At the DFT (LDA) level, beta-O2Se shows a calculated maximum bandgap in the neighbourhood of the Fermi energy of 3.650 eV and a calculated energy of the lowest unoccupied state relative to the highest occupied state of 3.650 eV.
At the TASK level, Tm2Si2O7 in C2/m (remark: not the ground state) shows a magnetic moment of 0.36 μ_B/atom.
At the DFT-PBEsol level, the (1 0 1) surface plane of Ru4ScZr5 in P4/mmm (12.7 Å slab) shows a density of states N(E) averaged over approximately EF ± 0.2 eV of 0.904 states/eV per atom.
At the DFT-HSE06 level, the (0 1 0) surface plane of MoW in Amm2 (8.9 Å slab) shows a calculated energy band gap of 0.00 eV.